Calculated properties

We ran SCAN+rVV10 on a two-dimensional crystal of Hf₂Se₄TaTe₂ (C2/m, monoclinic) (2L) and found that its calculated electronic band gap is 0.00 eV.
We ran r2SCAN+SOC on a two-dimensional crystal of At₂CLu₂ (P3̄m1, trigonal) (3L) (remark: doubtful) and found that its work function φ is 3.85 eV.
When a neutral Ta vacancy in BiK₄O₁₂Ta₃ (Im3̄m, cubic) (40 atoms per supercell, pure elements as reference) is calculated with hybrid DFT (HSE06) (remark: doubtful: it includes the strain energy of another functional's geometry), the formation enthalpy is 21.25 eV.
We ran DFT (r2SCAN) on CrV₄W₃ (P4/mmm, tetragonal) and found that its lattice constant a is 3.031 Å, its lattice constant c is 12.11 Å, its calculated density is 12.06 g/cm^3, its nearest-neighbor distance averaged over all atoms is 2.611 Å and its shortest interatomic distance d_min is 2.565 Å.
When Al₃RhTa₂ (P6₃/mmc, hexagonal) is calculated with hybrid DFT (HSE06), the DOS near E_F (about ±0.4 eV) is 0.457 states/eV per atom.
When an Ir substitutional on Zr in CdI2-type zirconium(IV) telluride (1 in every 9 substituted) is calculated with rVV10, the DOS near E_F (about ±0.4 eV) is 0.303 states/eV per atom.
When a P substitutional on N (site 4 of 5) in C₃Cr₂N₅Ti₆ (P1, triclinic) (1 in every 10 substituted) is calculated with DFT (PBEsol), the lattice constant a is 3.018 Å, the cell parameter along the b axis is 6.699 Å, the lattice constant c is 7.961 Å, the ⟨d_NN⟩ (dopant site, 6-fold coordination) is 2.291 Å and the atomic volume change ΔΩ/Ω_0 is 3.883 %.
We ran hybrid DFT (HSE06) on NbV3O10 (P1) (remark: doubtful: it relaxed to a cell whose proportions differ from the given one's by over 8%) and found that its V/N is 13.3 Å³ per atom.
We ran hybrid DFT (HSE06) on the (112̄0) surface of GaIn₂PSb₂ (P3m1, trigonal) (thickness t = 6.5 Å) and found that its E_vac − E_CBM is 4.31 eV.
We ran r2SCAN+SOC on a Zr substitutional on La in La₂Ni₃Ru (R3̄m, rhombohedral) (1 in every 8 substituted) and found that its DOS near E_F (about ±0.4 eV) is 0.770 states/eV per atom.
When the (010) surface of Al₂MoTi (Imm2, orthorhombic) (thickness t = 6.3 Å) is calculated with hybrid DFT (HSE06) (remark: doubtful: the average over energy may be far from the value at the Fermi level itself, and can even change the other way), the DOS near E_F (about ±0.2 eV) is 0.501 states/eV per atom.
When the (110) surface of Sc4ZrNi5 (P4/mmm) (8.8 Å film) is calculated with r2SCAN+rVV10, the calculated electronic band gap is 0.00 eV.